DFT results

According to DFT (PBEsol), SnGeSi2O8 (C2) (under uniaxial strain of -0.8% in the [100] direction) has a hole eff. mass (directional harmonic avg.) of 3.401 m_e, an energy relative to the unstrained structure of 0.188 meV atom⁻¹ and a longitudinal stress in uniaxial tension (+) or compression (−) of -0.214 GPa.
At the PBE+D3(BJ) level, ordered GaTe0.25Se0.75 (P3m1) (under uniaxial strain of -0.75% in the [1-100] direction) shows a hole eff. mass (directional harmonic avg.) of 0.163 m_e, an energy relative to the unstrained structure of 0.406 meV atom⁻¹ and a longitudinal stress in uniaxial tension (+) or compression (−) of -0.593 GPa.
At the DFT (PBE) level, Ti2BiKO6 (Amm2) shows a hole eff. mass (directional harmonic avg.) of 1.605 m_e.
According to DFT (PBEsol), NaAgCl2 (R-3m) (remark: doubtful) has a hole eff. mass (directional harmonic avg.) of 1.380 m_e.
At the PBE+D3(BJ) level, ordered In0.25Ga0.75Te (P3m1) (remark: doubtful: the gap is so narrow that the bands may be inverted) shows a hole eff. mass (directional harmonic avg.) of 0.092 m_e.
At the GLLB-SC level, NbNO (I41md) shows a hole eff. mass (directional harmonic avg.) of 0.747 m_e.
At the r2SCAN meta-GGA level, M'-lutetium tantalate (under uniaxial strain of +2% in the [010] direction) shows a hole eff. mass (directional harmonic avg.) of 2.572 m_e.
At the DFT (PBE) level, NbTaScLuO8 (P2) (biaxially strained by +3% in the (010) plane) shows a hole eff. mass (directional harmonic avg.) of 2.076 m_e, an energy relative to the unstrained structure of 20.63 meV atom⁻¹ and a mean in-plane stress σ∥ (positive = tensile) of 8.836 GPa.
According to DFT (PBEsol), PbB2GeO6 (R-3) has a hole eff. mass (directional harmonic avg.) of 1.620 m_e, a shear modulus (VRH average) of 57.72 GPa, a VRH-averaged elastic modulus E of 151.3 GPa, a c11 of 296.7 GPa and a c12 of 95.27 GPa.
According to r2SCAN meta-GGA, NaZnF3 (Pnma) (+3% biaxial strain in the (001) plane) (remark: doubtful) has a hole eff. mass (directional harmonic avg.) of 1.657 m_e.
According to DFT (PBE), BiCs2AsO4 (C2) (remark: doubtful) has a hole eff. mass (directional harmonic avg.) of 3.510 m_e.
At the DFT (PBE) level, CaSrTi2O6 (Pmm2) (-1% biaxial strain in the (001) plane) (remark: doubtful) shows a hole eff. mass (directional harmonic avg.) of 1.384 m_e.
According to rev-vdW-DF2, MoWSe2Te2 (P-6m2) (biaxially strained by -2.4% in the (0001) plane) has a hole eff. mass (directional harmonic avg.) of 0.561 m_e and a mean in-plane stress σ∥ (positive = tensile) of -4.851 GPa.
According to mBJ, Hf4Zn3SnO12 (Im-3) has a hole eff. mass (directional harmonic avg.) of 4.445 m_e.
At the DFT (PBE) level, NbTl3Se4 (I-43m) shows a hole eff. mass (directional harmonic avg.) of 0.719 m_e.
According to TPSS, ordered AlAs0.5Sb0.5 (P-4m2) has a hole eff. mass (directional harmonic avg.) of 0.205 m_e.